First-principles data

HSE06 run on TlPtAsO₆ (112̄0) in P312, 7.6 Å slab finished: electron affinity χ = 6.31 eV
r2SCAN run on Na₂Li₂SrP₂ (112̄0) in R3̄m, 11.1 Å slab finished: electron affinity χ = 2.30 eV
r2SCAN run on SrScAgSeTe₂ (110) in Cmcm, 8.1 Å slab finished: electron affinity χ = 3.56 eV
PBEsol+D3(BJ) run on Mg₂PbS₃ (112̄0) in P3̄m1, 9.5 Å slab finished: electron affinity χ = 3.75 eV
HSE06 run on cesium hexabromotungstate(IV) in Fm3̄m, (110) slab, 11.2 Å slab (remark: doubtful) finished: electron affinity χ = 4.34 eV
r2SCAN+rVV10 run on Pb₄SnSe₂Te₃ (010) in Cm, 4.4 Å slab finished: electron affinity χ = 3.44 eV
rev-vdW-DF2 run on CaAg₂SiSe₄ (100) in I222, 10.6 Å slab finished: electron affinity χ = 4.80 eV
r2SCAN+D3(BJ) run on Ta₂W₂O₁₁ in R3̄m, 2D sheet, 2-layer-thick film finished: electron affinity χ = 5.87 eV
HSE06 run on In2AlNP2 in Imm2, (010) surface, 3.9 Å film finished: electron affinity χ = 3.57 eV
MGGAC run on TiSnSe4 in P2/c, sheet, 1 layer finished: electron affinity χ = 5.60 eV
r2SCAN run on Hf3N4 in C2/m, (001) surface, 10.8 Å film finished: electron affinity χ = 3.39 eV
PBEsol run on BeCdO2 in I-42d, (110) surface, 6.5 Å film finished: electron affinity χ = 4.18 eV
PBEsol run on Al₂SiS (110) in I4̄2d, 15.7 Å slab finished: electron affinity χ = 4.56 eV
HSE06 run on SrAuBiSe₃ (110) in P2₁/m, 10.8 Å slab finished: electron affinity χ = 3.90 eV
LDA run on HgIn₄P₄S (112̄0) in R3m, 8.3 Å slab finished: electron affinity χ = 4.38 eV
GAM run on SrScCuTe₃ (110) in Cmcm, 8.0 Å slab finished: electron affinity χ = 3.40 eV
r2SCAN run on PbB2Se4 in I422, (100) surface, 11.1 Å film finished: electron affinity χ = 3.87 eV
LDA run on KScSe₂ (112̄0) in R3̄m, 3.9 Å slab finished: electron affinity χ = 3.13 eV
HSEsol run on Ge3N4, (0001) film, about 8 Å thick, with P for the outermost N finished: electron affinity χ = 4.51 eV
HISS run on HgInPSe in R3m, (11-20) surface, 6.3 Å film finished: electron affinity χ = 4.04 eV
r2SCAN+SOC run on Cd₂HgSSe₂ (112̄0) in P3m1, 10.6 Å slab finished: electron affinity χ = 4.53 eV
BLYP run on LaCoN₃ (100) in P1̄, 4.0 Å slab finished: electron affinity χ = 2.29 eV
HSE06+D3 run on HfTeSe₄ in C2/m, 2D sheet, 3-layer-thick film finished: electron affinity χ = 4.49 eV
WC run on Ge₉C (100) in Imm2, 7.7 Å slab finished: electron affinity χ = 4.48 eV
HSE06 run on Ba₅Bi₂O₂ (010) in C2/m, 5.5 Å slab finished: electron affinity χ = 1.85 eV
SG4 run on Sr₂CuO₂Br (112̄0) in R3̄m, 8.0 Å slab finished: electron affinity χ = 1.56 eV
LDA run on orthorhombic cesium permanganate (001) in Pnma, 4.0 Å slab finished: electron affinity χ = 4.86 eV
PBEsol run on cadmium telluride (110) in Pbca, 9.0 Å slab finished: electron affinity χ = 4.22 eV [experiment: CdTe (zinc blende, F-43m): electron affinity = 4.28 eV (300 K)]
HSE03 run on Ca2MgO3 in Immm, (001) surface, 9.8 Å film finished: electron affinity χ = 1.07 eV
HSE06 run on Ga₃N₂P (100) in Imm2, 5.1 Å slab finished: electron affinity χ = 3.88 eV
PBEsol run on Rb₂LiCoCl₆ (112̄0) in P3̄m1, 10.3 Å slab finished: electron affinity χ = 4.99 eV
optB88-vdW run on RbTlI₂ (101̄0) in R3̄m, 4.3 Å slab finished: electron affinity χ = 3.65 eV